Crystal	Symmetry	System	Functional	Remark	Result
B20 cobalt monosilicide	No. 198	Mn_{Si} defect, 1 in 16	r2SCAN	-	substitution energy 1.08 eV
monoclinic Hf2S3Se3V	No. 8	2D sheet, 2 layers	rVV10	-	mean distance to the nearest neighbour 2.528 Å; height between the outermost atoms 9.262 Å; mean spacing of the layers 5.992 Å
monoclinic AlPt5	No. 12	Cu_{Pt} defect (site 2 of 3), 1 in 30	r2SCAN	-	lattice constant a 11.84 Å; lattice constant b 2.818 Å; lattice constant c 5.543 Å; mean distance from the doped site to its 12 nearest neighbours 2.754 Å; change in volume per atom -0.493 %
trigonal SbTe	No. 164	Bi_{Sb} defect (site 1 of 3), 1 in 24	r2SCAN+rVV10	-	substitution energy -0.32 eV
tetragonal ordered Ba0.8Sr0.2Zn (101)	No. 123	11.6 Å film	MS1	-	calculated band gap 0.00 eV
orthorhombic ordered Cs0.75Na0.25Te (100)	No. 71	8.6 Å film	SCAN+rVV10	doubtful: it includes the strain energy of another functional's geometry	surface energy 0.27 J/m²
rhombohedral Mo2V2W (0001)	No. 166	17.7 Å film	LDA	-	work function 4.22 eV
rhombohedral AgCu2Ni	No. 160	-	EAM (force field)	-	volume 13.3 Å³ per atom
triclinic IrO6PdSr2	No. 2	Li_{i}[0] defect, 30-atom cell, from the pure elements	r2SCAN+D3(BJ)	doubtful: it includes the strain energy of another functional's geometry	defect formation energy -2.85 eV
tetragonal Al5Ni2Ta (100)	No. 139	3.9 Å film	r2SCAN	-	surface energy 1.96 J/m²
Nb4FeP	P4/mcc	Ta substituting for Nb, 1 in 16	r2SCAN	-	density of states within about 0.4 eV of the Fermi level 0.875 states/eV per atom
rhombohedral Nb6Ru7 (10-11)	No. 166	4.4 Å film	r2SCAN	-	density of states within about 0.2 eV of the Fermi level 0.982 states/eV per atom